DFT results

compound & system & theory & remark & result \\
\hline
isolated He⁰–Ti⁰ atom pair & for the lowest-energy unrestricted determinant found & scalar-relativistic r2SCAN & - & net number of unpaired electrons at 0.25 Å 4; net number of unpaired electrons at 0.3 Å 4; net number of unpaired electrons at 0.35 Å 4; net number of unpaired electrons at 0.4 Å 2; net number of unpaired electrons at 0.45 Å 2; net number of unpaired electrons at 0.5 Å 2 \\
isolated V⁰–Se⁰ atom pair & for the lowest-energy unrestricted determinant found & scalar-relativistic ωB97M-V & unlike r2SCAN's & net number of unpaired electrons at 1 Å 1; net number of unpaired electrons at 1.2 Å 3; net number of unpaired electrons at 1.4 Å 1; net number of unpaired electrons at 1.5 Å 1; net number of unpaired electrons at 1.6 Å 1 \\